According to hybrid DFT (HSE06), the cesium indium telluride CsInTe2 [I4/mcm] has a calculated direct gap Eg^dir of 2.42 eV.
At the DFT-PBE level, Mg2(OH)3Cl [R-3m] shows a formation energy from the elements of -1.80 eV atom⁻¹. In the lab, (Mg(OH)2)3MgCl2 (phase not stated) shows a formation enthalpy of -3462.2 kJ/mol, or -1.9935 eV/atom (298 K).
According to DFT (r2SCAN), the uranium plutonium nitride U4PuN5 [Cm] has a maximum on-site magnetic moment of 4.09 μB, a saturation magnetic polarisation Js of 0.00 T, an abs((N_↑ − N_↓)/(N_↑ + N_↓)) at EF of 0.0 % and an energy by which FM order is favored over the best competing order of -13 meV per magnetic atom.
According to DFT-PBE, MnCo [Pm-3m] has a mass per unit volume of 8.14 g/cc, a formation energy ΔEcp relative to the most competing phases of 11 meV/atom, a cohesive energy of 4.47 eV atom⁻¹ and a N(EF) of 0.85 per eV per atom.
According to DFT (r2SCAN), intermetallic TmTaRu2 [Fm-3m] (remark: 4f moments left out) has a net magnetization of 0.00 μB per atom.
According to HSE06+D3, the rubidium bismuth sulfide RbBiS2 [R-3m] has a calculated direct gap Eg^dir of 2.46 eV, a mass per unit volume of 5.48 g/cc and a formation energy ΔEcp relative to the most competing phases of -62 meV/atom.
At the hybrid DFT (HSE06) level, YAlH3F9 [R3] shows a calculated Eg of 10.00 eV.
According to hybrid DFT (HSE06), AuP [Cmcm] has a calculated Eg of 0.65 eV.
At the hybrid DFT (HSE06) level, SrTa2O3(BO3)2 [R32] shows a calculated Eg of 5.50 eV.
At the DFT (r2SCAN) level, intermetallic Ca2UOs2 [P4/mbm] shows a mass per unit volume of 10.22 g/cc, a formation energy ΔEcp relative to the most competing phases of 154 meV/atom, a cohesive energy of 5.13 eV atom⁻¹ and a N(EF) of 0.66 per eV per atom.
According to DFT (r2SCAN), K2Pb2Si2O9 [Cmcm] has a r2SCAN-calculated ε_inf of 3.40.
According to DFT (r2SCAN), AlTaP2N6 [C2/c] has a mass per unit volume of 6.02 g/cc, a formation energy ΔEcp relative to the most competing phases of 34 meV/atom and a cohesive energy of 5.60 eV atom⁻¹.